First-principles data

- the gas-phase reaction HfCl4 + B(OH)(OSiH3)2 → Hf(OB(OSiH3)2)Cl3 + HCl, second reactant: a molecular model of boron's hydroxyl; surface modeled: silica: ωB97X-D3(BJ) (remark: the new group bends back onto the metal, which a surface may not allow) r_Hf–O (new bond in product 1) 2.00 Å, first-product Mayer bond order for the newly created Hf–O bond 0.94, Hirshfeld atomic charge of hafnium in product 1 0.70 e
- TS3 for Hf–O cleavage by H3PO4 in the HfO2 cluster model Hf(OH)3-OHf(OH)3 in aqueous solution, no further explicit waters, etchant at 1 mol/L, a path on which the metal first binds the new group; at this point: H transfer: B3LYP-D4/C-PCM Hf–O distance to the leaving group 2.124 Å, magnitude of the imaginary wavenumber 630 cm^-1